Computed values

ordered Bi<sub>2</sub>Te<sub>1.5</sub>S<sub>1.5</sub> (R3m), temperature: 600, bands: hse06, carriers: holes, doping: 19
functional: phonons at Γ and the response to a field (r²SCAN+rVV10)
static permittivity, as AMSET was given it: 64.7
polar phonon's effective energy: 24 meV

Ag2MgSiTe4 (I-42m)
functional: phonons at Γ and the response to a field (r²SCAN)
static permittivity, as AMSET was given it: 9.9
polar phonon's effective energy: 27 meV

rhombohedral Bi<sub>2</sub>Te<sub>3</sub> (R-3m), temperature: 300, bands: hse06, carriers: holes, doping: 19
functional: phonons at Γ and the response to a field (r²SCAN+D4)
static permittivity, as AMSET was given it: 73.4
polar phonon's effective energy: 16 meV

ordered CdTe<sub>0.2</sub>S<sub>0.8</sub> (I-4), temperature: 600, bands: hse06, carriers: electrons, doping: 19
functional: phonons at Γ and the response to a field (r²SCAN)
static permittivity, as AMSET was given it: 9.7
polar phonon's effective energy: 32 meV

ordered AgGa<sub>0.5</sub>Al<sub>0.5</sub>O<sub>2</sub> (P-3m1), temperature: 300, bands: hse06, carriers: holes, doping: 19
functional: phonons at Γ and the response to a field (r²SCAN)
static permittivity, as AMSET was given it: 10.4
polar phonon's effective energy: 61 meV

SbPO<sub>4</sub> (P2<sub>1</sub>/m)
functional: phonons at Γ and the response to a field (r²SCAN+rVV10)
static permittivity, as AMSET was given it: 16.3
polar phonon's effective energy: 58 meV

Mg<sub>3</sub>Te<sub>2</sub>Se (Cc)
functional: phonons at Γ and the response to a field (r²SCAN+rVV10)
static permittivity, as AMSET was given it: 7.1
polar phonon's effective energy: 38 meV

ordered Mg<sub>0.5</sub>Zn<sub>0.5</sub>SiAs<sub>2</sub> (I-4)
functional: phonons at Γ and the response to a field (r²SCAN)
static permittivity, as AMSET was given it: 11.9
polar phonon's effective energy: 38 meV

Ag<sub>2</sub>ZnSiO<sub>4</sub> (Pc)
functional: phonons at Γ and the response to a field (r²SCAN)
static permittivity, as AMSET was given it: 9.5
polar phonon's effective energy: 43 meV

MgZn2Se3 (Cmc21), temperature: 900, bands: hse06, carriers: electrons, doping: 19
functional: phonons at Γ and the response to a field (r²SCAN+rVV10)
static permittivity, as AMSET was given it: 8.2
polar phonon's effective energy: 34 meV

In<sub>4</sub>SnTe<sub>7</sub> (Pmn2<sub>1</sub>)
functional: phonons at Γ and the response to a field (r²SCAN+rVV10)
static permittivity, as AMSET was given it: 12.1
polar phonon's effective energy: 17 meV

Cu2InGaTeS3 (P1)
functional: phonons at Γ and the response to a field (r²SCAN)
static permittivity, as AMSET was given it: 11.9
polar phonon's effective energy: 32 meV

AgCd<sub>2</sub>AlS<sub>4</sub> (I-42m)
functional: phonons at Γ and the response to a field (r²SCAN+rVV10)
static permittivity, as AMSET was given it: 8.4
polar phonon's effective energy: 35 meV

TeSe<sub>2</sub> (C2)
functional: phonons at Γ and the response to a field (r²SCAN+rVV10)
static permittivity, as AMSET was given it: 19.8
polar phonon's effective energy: 17 meV

Ga<sub>4</sub>Se<sub>3</sub> (Pnnm)
functional: phonons at Γ and the response to a field (r²SCAN+rVV10)
static permittivity, as AMSET was given it: 24.0
polar phonon's effective energy: 18 meV

KGaSb<sub>4</sub> (Pnma), temperature: 600, carriers: electrons, doping: 19
functional: phonons at Γ and the response to a field (r²SCAN+rVV10)
static permittivity, as AMSET was given it: 13.7
polar phonon's effective energy: 16 meV